First-principles data

formula, symmetry, case, experiment, theory, remark, result
Tl2GeF6, Fm-3m, "(110) surface, 6.0 Å film", -, HSE06 hybrid DFT, -, EA 2.47 eV
InGaTeS, Ima2, -, -, GGA-PBEsol, -, volume per atom 25.6 Å3/atom
orthorhombic MoRuAl₄ intermetallic, Cmmm, "(0 1 0) face, 12.7 Å thin film", -, GGA-PBEsol, -, ⟨dNN⟩ 2.577 Å; slab thickness d between the centres of the outermost atoms 10.99 Å; smallest interatomic separation 2.531 Å
AlB2-type UB₂ (10-11), -, 11.0 Å thin film, UB2 (P6/mmm): work function 3.3 eV (thermionic emission), HSE06 hybrid DFT, -, work function 3.17 eV
Ga3AlPAs3, P3m1, "(11-20) surface, 4.0 Å film", -, r2SCAN meta-GGA, -, EA 3.68 eV
orthorhombic S2 Se1 Y2, Immm, -, -, HISS, -, theoretical largest Eg near the Fermi energy 3.273 eV; theoretical ε(lowest unoccupied) − ε(highest occupied) 3.273 eV
tetragonal SrRh₂Zn₂ intermetallic, I4/mmm, "point defect V_{Rh} (q = 0) (4-fold site), 30-atom supercell, referenced to the pure elements", -, HSE06 hybrid DFT, doubtful: it includes the strain energy of another functional's geometry, formation enthalpy 0.62 eV
monoclinic hafnium zirconium titanium sulfide (HfZrTi₂S₈), C2/m, "two-dimensional (2D) nanosheet, 1 monolayer", -, HISS, doubtful, electron effective mass 0.48 m0
Sn5Ge7, P3, "As substituting for Ge (next to 4 Sn), 1 in 21", -, HSE06 hybrid DFT, -, density of states within about 0.4 eV of the Fermi energy 0.170 states/eV per atom
hexagonal BaPtZn intermetallic, P6₃/mmc, "point defect V_{Ba} (q = 0), 24-atom supercell, referenced to the pure elements", -, GGA-PBEsol, -, formation enthalpy 3.11 eV
hexagonal As1 Cl1 Se1, P6₃mc, "two-dimensional (2D) nanosheet, 1 monolayer", -, r²SCAN+D4, doubtful, EA 5.31 eV
trigonal rubidium gallium bismuth hydride (RbGaBiH), P3m1, "point defect V_{H} (q = 0), 36-atom supercell", -, r2SCAN meta-GGA, -, average outward relaxation of the first-neighbor shell around the defect 0.041 Å; maximum change in position of a host atom 0.052 Å
orthorhombic As1 Cu3 Se4, Pmn2₁, -, -, HSE06 hybrid DFT, -, density of states within about 0.4 eV of the Fermi energy 0.069 states/eV per atom
monoclinic Ga6 P5 Sb1 (0 1 0), Cm, 11.7 Å thin film, -, HISS, -, EA 4.06 eV
tetragonal MgPt₅Ga intermetallic, P4/mmm, "point defect Al_{Ga}, site fraction 1/4", -, r2SCAN meta-GGA, -, substitutional energy -0.72 eV
FeB-type TiSi (1 1 0), -, 9.5 Å thin film, -, GGA-PBEsol, -, work function 4.11 eV
tetragonal magnesium iridium silicide (Mg₂Ir₂Si), P4/mbm, -, -, r2SCAN meta-GGA, -, density of states within about 0.2 eV of the Fermi energy 0.426 states/eV per atom
hexagonal vanadium sulfide (VS), P-6m2, -, -, HSE06 hybrid DFT, -, theoretical electronic band gap 0.00 eV
monoclinic Pb4 Se2 Sn1 Te3, Cm, -, -, PET-OMAD-S (machine-learned potential), -, ΔHf -0.41 eV atom⁻¹
L12 TaRh₃ (1 1 1), Pm-3m, 17.8 Å thin film, -, HSE06 hybrid DFT, doubtful: it includes the strain energy of another functional's geometry, E_surf 2.73 J m⁻²
wurtzite CdO, -, -, "CdO (NaCl structure, Fm-3m): Debye temperature 255 K (diffraction, neutral-atom scattering factors, X-ray Debye-Waller factors)", r2SCAN meta-GGA, -, "single-crystal elastic constant C44 19.57 GPa; Poisson's ratio (Voigt–Reuss–Hill average) 0.427; speed of sound (longitudinal, polycrystalline) 4.292 km s⁻¹; transverse elastic wave velocity in the polycrystal 1.530 km s⁻¹; θD from elastic constants 204.3 K"
tetragonal Ge2 O8 Sc1 Ta1, I-4m2, "point defect N_{O} (site 1 of 2), site fraction 1/32", -, r²SCAN+D3(BJ), -, substitutional energy 4.90 eV
A15 Mo₃Sn, -, "point defect La_{Mo}, La doping level: 4.17%", -, DFT-LDA, -, density of states within about 0.4 eV of the Fermi energy 0.584 states/eV per atom
LaAg3Zn2, P6/mmm, "neutral Zn vacancy, 36-atom cell, from the pure elements", -, PET-MAD-S 1.6 (machine-learned potential), -, formation enthalpy 1.11 eV